Simulation summary

Crystal; Space group; Case; Method; Calculated band gap [eV]
Cu2MgSiO4; C2/m; -; optB88-vdW; 1.47
SnGe; C2/m; at 2 GPa; AM05; 0.00
HfTi2Li3; P4/mmm; -; DFT-HSE06; 0.00
In4GaPAs4; Imm2; -0.8% uniaxial strain along [010]; DFT-r2SCAN; 0.31